Computed values

With PBEsol, we obtain for LiLu2RuO6 (P21/c) (-1.6% uniaxial strain along [010]) a net spin moment of 0.30 μB/atom.
Calculations on AuLiCuPSe4 (I-4) with HSEsol yield a computed energy band gap of 1.46 eV.
Calculations on RaSrSTe (R3m) (+3% [0001] uniaxial strain) with PBEsol yield a computed smallest direct gap of 1.914 eV.
Calculations on MnAl2 (P4/mmm) with rev-vdW-DF2 (remark: doubtful: the cell isn't fully relaxed) yield a net spin moment of 0.35 μB/atom.
With LDA, we obtain for Ti3TaIn2 (P4/mmm) (external pressure of 10 GPa) a cell volume per atom of 16.3 Å3/atom.
With PBEsol, we obtain for Mo2C (R-3m) (remark: without LO-TO splitting) a maximum zone-center phonon frequency (no LO-TO splitting) of 656 cm-1.
Calculations on CsLi2Sb (Pmmn) with r2SCAN+D3(BJ) (remark: doubtful) yield a hole effective mass (harmonic mean over directions) of 0.406 m0.
Calculations on Mg2PdPtH8 (C2/m) with HSE06 (remark: without LO-TO splitting) yield a maximum zone-center phonon frequency (no LO-TO splitting) of 2197 cm-1.
Calculations on SiCl3 (R-3) with LDA yield a lowest q = 0 optical phonon frequency ν_opt (minus sign if imaginary) of 46.11 cm-1.
With r2SCAN+SOC, we obtain for MgYAuGa (F-43m) a cell volume per atom of 20.3 Å3/atom.
Calculations on Hf2ZrNi (P4/mmm) with PBEsol (remark: without LO-TO splitting) yield a maximum zone-center phonon frequency (no LO-TO splitting) of 192 cm-1.
With PET-OMAD-S (machine-learned potential), we obtain for WGeSi (I4mm) a heat of formation of -0.22 eV/atom.
With r²SCAN, we obtain for Rh4Au (I4/m) a cell volume per atom of 14.4 Å3/atom.
With PET-OMat-S (machine-learned potential), we obtain for W3Rh5 (Amm2) (external pressure of 4.5 GPa) a lowest q = 0 optical phonon frequency ν_opt (minus sign if imaginary) of 98.14 cm-1.
Calculations on HfS3 (P21/m) with HSE06+D3 yield a minimum distance from S to its nearest neighbors of 2.056 Å and a longest S bond length in the first coordination shell of 2.696 Å.
With PBEsol, we obtain for Sr4PtAu (P-1) a computed energy band gap of 0.00 eV.
With HSE06, we obtain for TlSiP (R3m) (same cell size and shape as AlSiP) a computed energy band gap of 0.67 eV.
Calculations on ordered LaBr2I0.5Cl0.5 (Amm2) (external pressure of 1 GPa) with PBEsol yield a static dielectric constant κ of 9.5.
With Stillinger-Weber (force field), we obtain for HgCd5S4Te2 (R3) a C44 of 26.64 GPa, a Hill-averaged Poisson ratio of 0.279, a longitudinal acoustic velocity (polycrystalline average) of 4.005 km s⁻¹, an aggregate shear-wave velocity V_S of 2.219 km s⁻¹ and an elastic Debye temperature θ_D of 243.4 K.
With OFR2, we obtain for Ba2HfSe4 (I4/mmm) an electron band mass of 0.22 m0.
With r²SCAN, we obtain for ordered GeS0.2Se0.6Te0.2 (R3m) (+0.5% biaxial strain parallel to (0001)) a cell volume per atom of 24.0 Å3/atom.
Calculations on CaBr3 (P-1) with SOGGA11-X yield a computed smallest direct gap of 4.826 eV.
Calculations on bixbyite In2O3 (Ia-3) ((001)-plane biaxial strain: +2.4%, cell clamped out of plane) with r²SCAN (remark: doubtful: two programs disagree under PBEsol) yield a strain energy per atom of 16.89 meV/atom.
Calculations on ScRuZn2 (I4/mmm) with rev-vdW-DF2 yield a DOS within ~0.2 eV of E_F of 0.371 states/eV per atom and an average band velocity magnitude at E_F of 5.977 10⁵ m/s.